At the r2SCAN level, the (110) surface of MnRhTe (F-43m) (4.3 Å film) shows a DOS within ~0.2 eV of EF of 0.694 states/eV per atom, a spin polarization P close to the Fermi level of 77.61 % and a largest on-site spin moment of 4.090 Bohr magnetons. At the r²SCAN+D3(BJ) level, Al on the In site (Al(In)) (site 4 of 6) in trigonal ordered In0.75Ga0.25Se0.5S0.5 (P3m1) (1-in-18 replacement) shows a lattice parameter a of 3.860 Å, a unit-cell edge length c of 32.86 Å, an average bond length at the dopant site (4 nearest neighbors) of 2.398 Å and a lattice volume change on a per-atom basis of -0.807 %. At the WC level, a hexagonal CaBSi(11-20) slab (P-6m2) (film thickness 10.6 Å) shows a DOS within ~0.2 eV of EF of 0.427 states/eV per atom. According to HSE06, Hf substituting for La in La2Pt3Ga4Al (P-4m2) (1 in 8) (remark: doubtful) has a substitution energy of 1.77 eV. According to PBEsol, a tetragonal Ir8Co(1 1 0) slab (I4/mmm) (film thickness 11.4 Å) has a surface energy σ of 3.25 J/m^2. At the PBEsol level, a hexagonal CaPt2In(10-10) slab (P63/mmc) (film thickness 7.9 Å) shows a surface energy σ of 1.37 J/m^2. At the r2SCAN level, orthorhombic BaSr2LaRuZnO8 (Amm2) (remark: doubtful) shows a me* of 1.90 mₑ. According to ωB97X, As on the S site (As(S)) (site 1 of 5) in monoclinic ordered Hf0.8Zr0.2S2 (C2/m) (As doping level: 5%) (remark: doubtful: the moment doesn't fit the electron count, so bands are partly filled on this k-mesh) has a computed maximum gap around the Fermi energy of 1.517 eV, a computed electronic gap between occupied and empty levels of 0.000 eV, a net magnetic moment of the simulation cell (spin only) of 0.500 Bohr magnetons and a largest on-site spin moment of 0.179 Bohr magnetons. According to r²SCAN+SOC, a tetragonal YOs2Si2(1 0 0) slab (I4/mmm) (film thickness 6.2 Å) (remark: doubtful: it includes the strain energy of another functional's geometry) has a surface energy σ of 2.57 J/m^2. According to SCAN+rVV10, Au on the Ga site (Au(Ga)) in beta-GaSe (1-in-16 replacement) (remark: doubtful: it includes the strain energy of another functional's geometry) has a substitution energy of 1.88 eV. At the LDA level, Ta on the Pd site (Ta(Pd)) in trigonal Pd2In3 (P-3m1) (1-in-12 replacement) (remark: doubtful: it includes the strain energy of another functional's geometry) shows a substitution energy of 2.97 eV. According to AM05, an orthorhombic SrAgBi(0 0 1) slab (Pnma) (film thickness 12.7 Å) (remark: doubtful) has an electron work function of 1.76 eV. At the HSE06+D3(BJ) level, rhombohedral As4Se3 (R-3m) shows a computed electronic gap between occupied and empty levels of 0.000 eV. According to PET-OMat-S (machine-learned potential), orthorhombic ordered Mg0.5Zn0.5Te (Pnma) has an enthalpy of formation of -0.59 eV per atom. At the PBEsol level, monoclinic ordered LaP0.8Sb0.2 (C2/m) shows an enthalpy of formation of -1.48 eV per atom. According to HSE06, an orthorhombic YbPd2Si(0 1 0) slab (Pnma) (film thickness 10.3 Å) (remark: doubtful: it includes the strain energy of another functional's geometry) has a surface energy σ of 1.22 J/m^2. At the r2SCAN level, an orthorhombic NaO(1 0 0) slab (Immm) (film thickness 12.5 Å) shows an electron affinity χ of 1.25 eV. According to PBEsol, tetragonal Rb2AgLiTe2 (P-4m2) has a B0 of 22 GPa. At the HSE06 level, a neutral vacant Pd site (Va(Pd)) (next to 3 Ca, 5 Pd and 3 Sb) in trigonal Ca2Pd9Sb4 (P-3m1) (calculated in a cell of 45 atoms) shows a DOS within ~0.4 eV of EF of 0.381 states/eV per atom. At the PBEsol level, a neutral vacant Se site (Va(Se)) in monoclinic CuIn2S2Se2 (C2) (calculated in a cell of 35 atoms) shows a DOS within ~0.4 eV of EF of 0.503 states/eV per atom. At the r²SCAN+D3(BJ)-ATM level, tetragonal Mg4VO5 (I4/m) (remark: not the ground state) shows a computed band-gap energy of 1.56 eV. At the WC level, the (010) surface of BaFeN3 (C2/m) (4.4 Å film) shows a total magnetic moment per atom of 0.04 μB per atom. According to OFR2, a neutral Mo-on-W antisite defect (Mo(W)) in hexagonal WMo2Se2Te4 (P-6m2) (36-site supercell, all Δμ = 0 relative to the elemental phases) (remark: doubtful: it includes the strain energy of another functional's geometry) has an E_form of -0.45 eV. At the r2SCAN level, a tetragonal V3Ru4Ni(1 0 0) slab (I4/mmm) (film thickness 4.2 Å) shows a mean NN distance of 2.400 Å, a separation of the film's two opposite outermost atomic planes of 2.365 Å and a separation of the closest pair of atoms of 2.366 Å. According to r2SCAN, a hexagonal Ba4Rh2AuZn(11-20) slab (P-6m2) (film thickness 6.8 Å) has an electron work function of 2.51 eV. According to r2SCAN, Cl on the Se site (Cl(Se)) (next to 2 Sc and 4 Y) in tetragonal YScSe2 (P4/mmm) (1-in-16 replacement) has a lattice parameter a of 3.976 Å, a unit-cell edge length c of 5.646 Å, an average bond length at the dopant site (6 nearest neighbors) of 2.954 Å and a lattice volume change on a per-atom basis of -0.133 %. According to HISS+SOC, a (10-10) film of CaHgSn (around 8 angstroms thick, outermost mercury swapped out for silver) has an electron work function of 4.49 eV. According to SOGGA, Ti on the P site (Ti(P)) in trigonal BaMnP2S8 (P-3) (1-in-6 replacement) (remark: doubtful: the moment doesn't fit the electron count, so bands are partly filled on this k-mesh) has a computed maximum gap around the Fermi energy of 0.568 eV and a computed electronic gap between occupied and empty levels of 0.000 eV. According to LDA, SrMgPdSi2 (I-4m2) has a DOS within ~0.2 eV of EF of 0.317 states/eV per atom. According to MACE-MPA-0 (machine-learned potential), hexagonal Mg3IrGa3Ge2 (P-62m) has an enthalpy of formation of -0.29 eV per atom. According to PBEsol, the (110) surface of MgPt5Zn4 (P4/mmm) (8.1 Å film) has a DOS within ~0.2 eV of EF of 0.370 states/eV per atom. At the LDA level, orthorhombic Sn6PbGeSi4 (C222) shows an enthalpy of formation of 0.15 eV per atom.